DFT results

r2SCAN+rVV10 gives a free-standing TiO2(110) thin film (rutile, P42/mnm, 4 cation layers) (2×1 cell, with 2 HF taken up on each face per 38 Å² cell) (remark: not checked against measurements) a mean d(cation–F) for 1-coordinate F at the surface of 1.83 angstrom, an average partial charge (Bader) on surface F attached to 1 cation of -0.67 e, a mean bond distance from surface F to its 2 nearest-neighbor cations of 1.99 angstrom, a ⟨q_Bader⟩ of surface F_2c of -0.72 e, a mean bond distance from surface O to its 2 nearest-neighbor cations of 1.83 angstrom and a ⟨q_Bader⟩ of surface O_2c of -1.03 e.